Simulation summary

Within LAK on r2SCAN geometries, an O atom (bonded to 1 In, 2 Ga and 1 Zn; 3.95 Å from the defect) at interstitial H (charge -1; as a hydroxyl; nearest metals Ga at 2.6 Å, Zn at 2.6 Å, Zn at 2.8 Å, In at 2.9 Å and In at 3.1 Å) in amorphous InGaZnO4 (remark: such values missed their lab check; a learned potential made the glass; metals trap two of the electrons, and in HSE06 such forms are almost never as stable as charge +1) is found to have a ¹⁷O QCC (C_Q) of -2.22 MHz.